DFT results

compound & system & functional & remark & E$_{B}$(Hf 4f7/2) (adsorbate-free surface E$_{vac}$ = 0, calibrated to one experimental line) [eV] \\
\hline
OH-terminated amorphous HfO$_{2}$ (6.7 OH nm⁻²) & surface Hf atom (bonded to 6 O, and to O of the adsorbate; 2.3 Å below the adsorbate-free surface's top heavy atom; one of 2 alike) beside intact adsorbed acetone, θ = 0.84 nm⁻² & PBEsol ΔSCF on r2SCAN+rVV10 geometries & its lab check passed, but had no case like this; one small patch, and a learned potential made the glass; its calibration, in a metal, may not carry over; a bond of the surface opens; less sure for a transition metal in a compound & 20.54 \\